| Formula | Symmetry | System | Method | Remark | Result | expt. |
|---|---|---|---|---|---|---|
| tetragonal GaMoO4F | P4/nmm | - | DFT-PBEsol | - | mean atomic volume 13 Å^3/atom | - |
| TiCoAl | P-62m | (10-10) surface, 13.9 Å film | PET-OMat-S (machine-learned potential) | - | surface energy 1.9 J/m^2 | - |
| Y2AuCuSi2 | P-6m2 | neutral Au vacancy, 24-atom cell | sX-LDA | - | average DOS within approximately ±0.4 eV of the Fermi level 0.324 states/eV per atom | - |
| monoclinic Zn3Ta2O8 | C2/c | Pd dopant on a Ta site (Pd_Ta), 1 in 4 | DFT-PBEsol | - | substitutional energy 10.0 eV | - |
| orthorhombic MgZn3Si2O8 | Imm2 | neutral vacancy on the Zn sublattice (V_Zn) (4-fold site), 28-atom cell, from the pure elements | r²SCAN+D4 | doubtful: it includes the strain energy of another functional's geometry | defect formation energy 5.6 eV | - |
| Cr3Si-type V3Ge | - | - | HISS | - | average DOS within approximately ±0.4 eV of the Fermi level 0.758 states/eV per atom | - |
| (010)-oriented monoclinic Mo2AsS2 surface | P21/m | 4.7 Å film | DFT-PBEsol | doubtful | workfunction 4.5 eV | - |
| fcc VH2 | - | - | DFT-r2SCAN | - | average DOS within approximately ±0.4 eV of the Fermi level 0.499 states/eV per atom | - |
| tetragonal ordered Zr2Ge0.5Si0.5 | P4/mcc | neutral Kr at an interstitial site (Kr_i), 24-atom cell, from the pure elements | DFT-PBEsol | - | defect formation energy 8.6 eV | - |
| monoclinic AlVO4 | C2/m | - | DFT-PBEsol | doubtful | hole effective mass (harmonic mean over directions) 3.077 m₀ | - |
| monoclinic Zr5Ga2C3 | C2/m | Hf dopant on a Zr site (Hf_Zr) (site 1 of 3), 1 in 15 | SG4 | - | average DOS within approximately ±0.4 eV of the Fermi level 0.335 states/eV per atom | - |
| Ta4CS5 | C2/m | - | DFT-PBEsol | - | average DOS within approximately ±0.2 eV of the Fermi level 0.193 states/eV per atom | - |
| orthorhombic La3Mn2N5 | Immm | - | DFT-r2SCAN | not the ground state | average DOS within approximately ±0.2 eV of the Fermi level 0.550 states/eV per atom; degree of spin polarisation around EF 54.17 %; highest spin moment of any atom 2.865 μ_B | - |
| cubic YB6 | Pm-3m | - | DFT-r2SCAN | - | average DOS within approximately ±0.4 eV of the Fermi level 0.118 states/eV per atom | - |
| (11-20)-oriented rhombohedral Mo2C surface | R-3m | 10.4 Å film | r²SCAN+SOC | - | workfunction 4.0 eV | Mo2C (phase not stated): work function = 4.74 eV |
| Ru2Ni5Ge2Si2 | P3m1 | neutral Ni vacancy (next to 3 Ge, 5 Ni, 3 Ru and 3 Si), 33-atom cell | DFT-r2SCAN | - | mean radial shift ⟨Δr⟩ of the defect's first neighbours (negative if inward) -0.035 angstrom; maximum displacement of a host atom from its unrelaxed position 0.233 angstrom | - |
| Ti4SnC2Se | P-6m2 | neutral Se-on-Ti antisite (site 1 of 2), 32-atom cell | HISS | - | average DOS within approximately ±0.4 eV of the Fermi level 0.356 states/eV per atom | - |
| trigonal Sr2MgS3 | P-3m1 | - | DD-RSH-CAM | - | calculated widest band gap in the vicinity of the Fermi level 4.257 eV; calculated occupied-unoccupied gap 4.257 eV | - |
| (11-20)-oriented hexagonal Sc4SnBiN2 surface | P-6m2 | 6.6 Å film | DFT (LDA) | - | average DOS within approximately ±0.2 eV of the Fermi level 0.696 states/eV per atom | - |
| trigonal Y3AgIn3Ge2 | P31m | neutral Ag interstitial (Ag_i), 27-atom cell, from the pure elements | PET-OMat-S (machine-learned potential) | - | defect formation energy 2.5 eV | - |
| orthorhombic Ir3B2 | Fdd2 | neutral vacancy on the Ir sublattice (V_Ir) (site 2 of 2), 30-atom cell | DFT-HSE06 | - | average DOS within approximately ±0.4 eV of the Fermi level 0.366 states/eV per atom | - |
| Mo4Te5S3 | Cm | - | r²SCAN+rVV10 | - | hole effective mass (harmonic mean over directions) 1.606 m₀; MoS2–MoTe2 mixing energy (R3m endmembers as reference) 27.17 meV/atom | - |
| V2Cu3Au | Pm | - | DFT-PBEsol | - | calculated band gap Eg 0.0 eV | - |
| monoclinic Sn5Se4 | P21/c | neutral Se interstitial (Se_i), 36-atom cell, Sn-rich | DFT-PBEsol | - | defect formation energy 1.3 eV | - |
| Sr6Sn2O | P21/c | neutral Sr vacancy (site 3 of 3), 36-atom cell | DFT-HSE06 | doubtful | total spin magnetic moment of the cell 2 μ_B | - |
| monoclinic CdInGaO4 | Cm | F dopant on an O site (F_O) (next to 2 Cd, 1 Ga and 1 In), 1 in 16 | DFT (LDA) | doubtful: it includes the strain energy of another functional's geometry | substitutional energy -0.7 eV | - |
| monoclinic CdHg2Zn3Te6 | Cm | neutral vacancy on the Zn sublattice (V_Zn) (site 1 of 3), 36-atom cell, from the pure elements | DFT (LDA) | doubtful: it includes the strain energy of another functional's geometry | defect formation energy 2.3 eV | - |
| Sr5InGe2 | Fmmm | neutral Sr vacancy (14-fold site), 32-atom cell, from the pure elements | DFT-r2SCAN | - | defect formation energy 1.5 eV | - |
| ULa2O6 | P-3m1 | (11-20) surface, 7.8 Å film | BLYP | - | surface energy 0.7 J/m^2 | - |
| monoclinic AlB6P5As2 | Cm | - | r²SCAN-L | - | average DOS within approximately ±0.4 eV of the Fermi level 0.130 states/eV per atom | - |
| tetragonal LaPt3Sn | P4mm | neutral vacancy on the La sublattice (V_La), 30-atom cell, from the pure elements | DFT-PBEsol | - | defect formation energy 4.7 eV | - |
| CaScSe2 | P4/nmm | (100) surface, 4.0 Å film | r²SCAN+rVV10 | - | average DOS within approximately ±0.2 eV of the Fermi level 0.589 states/eV per atom | - |